DFT results

Ga2Cs2AsPO [#8] by OFR2 (remark: doubtful) => directional harmonic mean hole mass ⟨1/mh*⟩⁻¹ 0.558 m₀
strontium calcium tungsten oxide (SrCaWO5) [#1] by DFT-PBEsol (remark: doubtful) => directional harmonic mean hole mass ⟨1/mh*⟩⁻¹ 2.749 m₀